DFT results

- Ag2HgSiS4 (Pmn21): MS0 (remark: doubtful: it includes the strain energy of another functional's geometry) ΔE_f -0.34 eV per atom
- Rb2CdF4 (I4/mmm, no. 139), (0 0 1)-oriented surface, 6.9 Å film: LDA (VWN) computed direct gap E_g,dir 4.541 eV
- fergusonite LuTaO4 (C2/c, no. 15), Cr-for-Lu substitution, 1 in 4: MS-B86bl (remark: doubtful: it includes the strain energy of another functional's geometry) substitution energy E_sub 5.42 eV
- W3MoSSe7 (Pm), neutral Se vacancy (site 2 of 7), 24-atom cell, from the pure elements: r2SCAN+rVV10 defect formation enthalpy ΔH_f 3.34 eV
- CsMgI3 (P63/mmc), (10-10) surface, 14.1 Å film: GGA-PBEsol E_vac − E_VBM 5.30 eV
- Pd3Se4 (C2/m, no. 12), (1 1 0)-oriented surface, 10.9 Å film: rMS-RPBEl computed bandgap 0.00 eV
- Sc3Ru3ZnGa8 (Pm-3m), far pair: LDA electronic density of states near the Fermi level (within about 0.4 eV) 0.418 states/eV per atom
- Pd5Ge (C2/m): BEEF-vdW electronic density of states near the Fermi level (within about 0.4 eV) 0.708 states/eV per atom
- Sr2CaI6, neutral vacant Sr site in a sheet, 45-atom cell, from the pure elements: GGA-PBEsol defect formation enthalpy ΔH_f 7.24 eV
- TiPd2In (P63/mmc), (11-20) surface, 8.7 Å film: HSE (remark: doubtful: it includes the strain energy of another functional's geometry) surface energy σ 1.61 J/m²
- PtNiCu6 (C2/m, no. 12): GGA-PBEsol ΔE_f -0.04 eV per atom
- In2Al3Sb5 (I-4m2), neutral In vacancy, 30-atom cell: HSE computed maximum gap around the Fermi energy 1.060 eV, computed occupied-unoccupied gap 0.000 eV
- Sc2Mo2Cr7Co (P21), middle pair: r²SCAN electronic density of states near the Fermi level (within about 0.4 eV) 0.963 states/eV per atom, E_int of the pair (< 0 for attraction) -0.164 eV
- CaZn (R-3m), Al substituting for Zn, 1 in 14: r²SCAN substitution energy E_sub 0.00 eV
- NiAgAl2 (P4/mmm, no. 123): HSE electronic density of states near the Fermi level (within about 0.4 eV) 0.195 states/eV per atom
- 2H-GaS, Sb-for-S substitution, 1 in 16: TM (remark: doubtful) total magnetic moment per cell 0.431 Bohr magnetons, maximum local spin moment 0.105 Bohr magnetons
- B2 NiMn (Pm-3m, no. 221), Cu-for-Ni substitution, 1 in 16: GGA-PBEsol electronic density of states near the Fermi level (within about 0.4 eV) 0.781 states/eV per atom, spin polarization P close to the Fermi level -40.92 %, total magnetic moment per cell 67.97 Bohr magnetons, maximum local spin moment 3.421 Bohr magnetons
- Ta7Rh6 (R-3m, no. 166), (10-11)-oriented surface, 13.3 Å film: r2SCAN+D3(BJ)-ATM+SOC workfunction 4.33 eV
- BaPtZnIn (R3m, no. 160), (11-20)-oriented surface, 6.7 Å film: r²SCAN surface energy σ 0.72 J/m²
- Hf3Zn2 (P4/mmm, no. 123), (1 1 0)-oriented surface, 9.1 Å film: vdW-DF2 workfunction 4.47 eV
- IrNi3 (P4/mmm, no. 123), (1 1 0)-oriented surface, 11.0 Å film: LDA magnetic moment per atom 0.27 μ_B/atom
- RbO2F2 (C2/m, no. 12), (0 1 0)-oriented surface, 8.8 Å film: v2-sregTM EA 5.27 eV
- ZrCoGe (P4/nmm, no. 129): MACE-MPA-0 (machine-learned potential) ΔE_f -0.70 eV per atom
- TeI4 (P-1), Se substituting for I (1-fold site), 1 in 24: r2SCAN+D3(BJ) (remark: doubtful: it includes the strain energy of another functional's geometry) substitution energy E_sub 1.77 eV